transition-state theory on r2SCAN+rVV10 run on a-HfO₂ slab with 6.7 surface OH per nm², SiH3Cl adsorbed, 1.19 nm² surface unit cell, gas-phase pressure of 10 Pa (remark: not checked against measurements; one patch of a glass that a learned potential made) finished: common logarithm of the fraction of sites occupied by the intact molecule at equilibrium at 250 °C, disregarding reactions = -7.1
transition-state theory on rev-vdW-DF2//r2SCAN+rVV10 run on clean (100) surface of TiN, WOCl4 adsorbed on a full inhibitor layer of butanethiol (bound by BuSH → C4H9S* + ½ H2; 5.6 per nm²), 1.78 nm² surface unit cell, gas-phase pressure of 10 Pa (remark: not checked against measurements; the adsorbed precursor is ionized, so this holds only at about one per cell; the reference layer relaxed to a lower form; with estimated vibrations) finished: common logarithm of the fraction of sites occupied by the intact molecule at equilibrium at 400 °C, disregarding reactions = -8.9
transition-state theory on rev-vdW-DF2//r2SCAN+rVV10 run on clean W(110), dichlorobis(cyclopentadienyl)hafnium adsorbed on a full inhibitor layer of aniline (bound by aniline → C6H6N* + ½ H2; 2.7 per nm²), less one molecule per cell,, 1.48 nm² surface unit cell, gas-phase pressure of 10 Pa (remark: not checked against measurements; with estimated vibrations) finished: common logarithm of the fraction of sites occupied by the intact molecule at equilibrium at 250 °C, disregarding reactions = -2.5
transition-state theory on r2SCAN+rVV10 run on clean Cu(111), H2 adsorbed on a full inhibitor layer of 1,3-dimethylimidazol-2-ylidene (bound by IMe → C5H7N2* + ½ H2; 3.4 per nm²), 1.48 nm² surface unit cell, gas-phase pressure of 10 Pa (remark: this method missed its lab check on layers' densities and losses) finished: common logarithm of the fraction of sites occupied by the intact molecule at equilibrium at 250 °C, disregarding reactions = -7.4
transition-state theory on r2SCAN+rVV10 run on a-SiO₂ slab with 4.1 surface OH per nm², H2 adsorbed on a full inhibitor layer of CF3COOH (bound by CF3COOH + OH* → C2O2F3* + H2O; 3.4 per nm²), 1.45 nm² surface unit cell, gas-phase pressure of 10 Pa (remark: this method missed its lab check on layers' densities and losses; one patch of a glass that a learned potential made; the slab has a lower form) finished: common logarithm of the fraction of sites occupied by the intact molecule at equilibrium at 250 °C, disregarding reactions = -7.4